Calculated properties

Y<sub>7</sub>Au<sub>2</sub>Te<sub>2</sub> (yttrium gold telluride) (space group No. 44), (011) surface plane, terminated by Y over Y and Te / DFT-r2SCAN / mean surface energy 0.77 J/m² / mean tensile surface stress averaged over directions 0.8 N/m